Within r2SCAN, PBrO4 (I-4) is found to have a bulk modulus B0 of 59 GPa.

Ca2Fe2O7 (Fd-3m) was studied in r2SCAN, where its bulk modulus B0 equals 164 GPa.

Within r2SCAN, Fe2Rh3Si (C2/m) is found to have a bulk modulus B0 of 231 GPa.

AlWO4 (Cmmm) (treated as non-magnetic) was studied in r2SCAN, where its bulk modulus B0 equals 263 GPa.

Mg2SiO4 (I-42d) was studied in r2SCAN, where its bulk modulus B0 equals 60 GPa. Experimentally, Mg2SiO4 (olivine, Pnma) has a bulk modulus of 129 GPa (adiabatic).

Within r2SCAN, Mo3TcC2 (Pc) is found to have a bulk modulus B0 of 310 GPa.

Within r²SCAN+rVV10, CdIn2P2Te (Imm2) is found to have a bulk modulus B0 of 59 GPa.

Ti4CoPd11 (Amm2) was studied in PBEsol, where its bulk modulus B0 equals 207 GPa.

Within r2SCAN, Ti5B8C (R-3m) is found to have a bulk modulus B0 of 259 GPa.

Ti4B2N (P21) was studied in r2SCAN, where its bulk modulus B0 equals 209 GPa.

LiBa4B3N6 (Im-3m) was studied in r2SCAN, where its bulk modulus B0 equals 68 GPa.

Within r2SCAN, YMgCo2 (P2/m) is found to have a bulk modulus B0 of 78 GPa.

Within r²SCAN+rVV10, Y6As5S (P3112) is found to have a bulk modulus B0 of 86 GPa.

Hf3V2C2 (I4/mmm) was studied in r2SCAN, where its bulk modulus B0 equals 160 GPa.

Ge3Te2Se (P-3m1) was studied in r²SCAN+rVV10, where its bulk modulus B0 equals 59 GPa.

Within r²SCAN+rVV10, Bi3O2SeSCl (I4mm) is found to have a bulk modulus B0 of 65 GPa.

Within r2SCAN, Ca2(CN2)Cl2 (C2/m) is found to have a bulk modulus B0 of 54 GPa.

Bi3V16O32 (P1) was studied in r²SCAN+U, where its bulk modulus B0 equals 151 GPa.

ThTe2 (P4/nmm) was studied in r²SCAN+rVV10, where its bulk modulus B0 equals 62 GPa.

Within r²SCAN+rVV10, Y2PtGeRu2O12 (P312) is found to have a bulk modulus B0 of 174 GPa.

YAlCO (P63mc) was studied in r2SCAN, where its bulk modulus B0 equals 163 GPa.

Within r²SCAN+D4, C10N2SeF6 (P21) is found to have a bulk modulus B0 of 14 GPa.

Au3F8 (P21/c) was studied in r²SCAN+rVV10, where its bulk modulus B0 equals 33 GPa.

Within r2SCAN, Cr4CoAl3 (P4/mmm) is found to have a bulk modulus B0 of 119 GPa.

Be2C (Fm-3m) was studied in r²SCAN+rVV10, where its bulk modulus B0 equals 208 GPa.

FeOsO4 (P21212) was studied in r²SCAN+U, where its bulk modulus B0 equals 221 GPa.

TiV4CrGa2 (P42/mcm) was studied in r2SCAN, where its bulk modulus B0 equals 121 GPa.

Within PBEsol, MnFe (Pnma) is found to have a bulk modulus B0 of 321 GPa.

Within r²SCAN+rVV10, Pb2AsI (R-3m) is found to have a bulk modulus B0 of 41 GPa.

Rb3SbTe4 (R3c) was studied in r²SCAN+rVV10, where its bulk modulus B0 equals 12 GPa.

Within r2SCAN, HfMo4C5 (P63/mmc) is found to have a bulk modulus B0 of 335 GPa.

Within r2SCAN, Ti3MnFe2N (Fd-3m) is found to have a bulk modulus B0 of 163 GPa.